Computed values

Q: What does MACE-MPA-0 (machine-learned potential) give for Ag2ZrSe3 in Cmc2_1?
A: The volume is 27.8 Å³ per atom.

Task: estimate the r2SCANh result for stannite Cu2CdSnS4 in I-42m (-1% uniaxial strain along [100]).
Answer: calculated direct band gap 1.040 eV
In experiments on unstrained Cu2CdSnS4 (I-42m), the band gap is 1.41 eV.

Task: estimate the r2SCAN result for Sr2NH in Fd-3m (on the lattice of Sr2NF).
Answer: directionally averaged hole effective mass (harmonic mean) 4.288 mₑ

Task: estimate the SCAN result for Ge6SSe2Te3 in C2/m (under 1 GPa).
Answer: calculated direct band gap 0.197 eV

Q: What does RPA@PBEsol give for PdNi in Cmcm (ferromagnetic) (remark: doubtful: it includes the strain energy of another functional's geometry)?
A: The E_form is 0.00 eV per atom.

Task: estimate the HSE06 result for BaBiN3 in Pm-3m.
Answer: E_form 1.20 eV per atom

Task: estimate the GLLB-SC result for SnSi5 in R32.
Answer: directionally averaged hole effective mass (harmonic mean) 0.254 mₑ

Q: What does MACE-MPA-0 (machine-learned potential) give for YLuC3N6 in R3?
A: The stiffness matrix element C44 is 24.43 GPa, the polycrystalline Poisson's ratio ν (Hill average) is 0.367, the aggregate compressional wave velocity VP is 5.846 km s⁻¹, the isotropic aggregate VS is 2.681 km s⁻¹ and the θD^el is 358.7 K.